H-terminated Si(111) (one H per top-layer Si atom), S atom (in SH; bonded to H, and to Si of the surface) of reacted atomic S (turned into SH (with H from the slab, on Si)), adsorbed at an areal density of 0.87/nm² / HSE06 ΔSCF on r2SCAN+rVV10 geometries (remark: not checked against measurements; other products may be lower) / core-level S 2p3/2 binding-energy shift (relative to S bonded to 2 H in gaseous H2S): -2.98 eV
hydroxyl-covered anatase TiO₂(001) with a terminal OH density of 4.7 × 10¹⁴ cm⁻², S atom (in CH3O3S; bonded to 3 O and C) of reacted MeSO3H (split into CH3O3S (on Ti) and H (on O)), adsorbed at an areal density of 0.78/nm² / r2SCAN ΔSCF on r2SCAN+rVV10 geometries (remark: not checked against measurements; the real surface's full reconstruction is left out; other products may be lower) / core-level S 2p3/2 binding-energy shift (relative to S bonded to 3 O and C in gaseous MeSO3H): -0.67 eV / initial-state part of the S 2p3/2 shift (relative to S bonded to 3 O and C in gaseous MeSO3H): 0.92 eV / final-state (screening) part of the S 2p3/2 shift (relative to S bonded to 3 O and C in gaseous MeSO3H): -1.59 eV